LAK predicts that zincochromite (zinc chromite) (remark: in its own antiferromagnetic order) has a net magnetic moment of 0.00 μB per atom. HSE06+D3 predicts that CaMn2O4 marokite (remark: in its own antiferromagnetic order) has a net magnetic moment of 0.00 μB per atom. B3LYP gives hexagonal VCo3 (space group P6_3/mmc) a net magnetic moment of 0.90 μB per atom. In the lab, FeNi3 (Pm-3m) shows a saturation moment per atom of 1.22 μB (single crystal, 300 K, atomically ordered, volume magnetization). GGA-PBE gives L12 FeNi3 (space group Pm-3m) a net magnetic moment of 1.21 μB per atom. PBE+D3 predicts that calcite-type FeBO3 (space group R-3c) (remark: D3 may have made this false; in its own antiferromagnetic order) has a net magnetic moment of 0.00 μB per atom. rVV10 predicts that tetragonal vanadyl molybdate (space group P4/n) (remark: in its own antiferromagnetic order) has a net magnetic moment of 0.00 μB per atom. PBE0 predicts that orthorhombic BaSm2CuO5 (space group Pnma) (remark: in its own antiferromagnetic order; 4f moments left out) has a net magnetic moment of 0.00 μB per atom. SCAN gives V2CAs MAX phase a net magnetic moment of 0.00 μB per atom. B3LYP gives Sr (space group Fm-3m) a net magnetic moment of 0.00 μB per atom. HSEsol predicts that tetragonal osmium dioxide (space group P4_2/mnm) (remark: in its own antiferromagnetic order) has a net magnetic moment of 0.00 μB per atom. Measurements on TiCoSn (F-43m) find a saturation moment per atom of 0.119 μB (C1_b half-Heusler). RPBE gives half-Heusler TiCoSn a net magnetic moment of 0.29 μB per atom. r2SCAN+rVV10 predicts that triclinic Ce6Si4S17 (space group P-1) has a net magnetic moment of 0.15 μB per atom.